DFT results

According to DFT (r2SCAN), tetragonal TiWRh2 (space group P4/mmm) has a lattice constant a of 2.803 Å and a lattice constant c of 7.489 Å.

According to revPBE, neutral antisite cadmium on the zinc sublattice (Cd_Zn) (site 2 of 4) in monoclinic CdZn2O3 (space group Cm) (36-atom cell, chemical potentials of the pure elements) (remark: doubtful: it includes the strain energy of another functional's geometry) has a defect formation energy of 1.4 eV.

According to PBE+D3(BJ), a 2D sheet of monoclinic SnPtS2Se2 (space group P2/m) (thickness 1 layer) has a cleavage energy of 0.4 J/m².

At the revPBE level, In (space group Im-3m) shows a density of states within about 0.4 eV of the Fermi level of 0.474 states/eV per atom.

According to DFT-PBEsol, the (100) facet of orthorhombic Ga2AlNP2 (space group Imm2) (3.6 Å slab) has an electron affinity of 4.1 eV.

According to DFT-PBEsol, the (11-20) facet of rhombohedral GaAlNP (space group R3m) (6.9 Å slab) has an electron affinity of 4.2 eV.

At the PET-OMAD-S (machine-learned potential) level, rhombohedral AlB3P2As2 (space group R3m) shows an elastic constant C44 of 67.64 GPa, a Poisson's ratio (Hill average) of 0.225, a Vickers hardness (empirical estimate) of 11.94 GPa, a longitudinal speed of sound in a polycrystal of 7.610 km/s, a transverse speed of sound in a polycrystal of 4.532 km/s and an elastic Debye temperature of 610.9 K.

According to SevenNet-0 (machine-learned potential), an arsenic dopant on a sulfur site (As_S) (next to 3 Ta) in trigonal TaMoS2Se2 (space group P3m1) (1 out of 8) (remark: doubtful: it includes the strain energy of another functional's geometry) has a substitution energy of 1.3 eV.

At the Stillinger-Weber (force field) level, CdZnSeTe (space group P3m1) shows a volume of 28 Å³ per atom.

At the DFT-PBEsol level, tetragonal ordered AlAs0.5Sb0.5 (space group P-4m2) shows a calculated band gap of 0.6 eV.

According to PET-MAD-S 1.6 (machine-learned potential), W2CrMoO12 (space group Pmm2) has a highest zone-centre vibration of the computed cell of 1038 cm⁻¹.

At the PET-MAD-S 1.6 (machine-learned potential) level, Ge2Si3C3Sn2 (space group R3m) shows a bulk modulus of 116 GPa.

According to DFT-PBEsol, the (100) surface of CrNbO4 (space group I-4m2) (5.8 Å film) has a surface energy of 1.1 J/m².

At the HSE06@PBE level, the (110) facet of tetragonal ordered Hf0.5Zr0.5O2 (space group I4_1/a) (3.6 Å slab) shows an ionization potential of 7.3 eV.

According to DFT (LDA), the (110) surface of zinc-blende GaAs (space group F-43m) (8.0 Å film) has a surface energy of 0.8 J/m². When it is measured, the surface energy is 0.76 J/m² ((110) face, fracture surface energy).

At the PBEsol+D3(BJ) level, monoclinic Bi3SbSe2Te4 (space group Cm) shows a calculated band gap of 0.1 eV.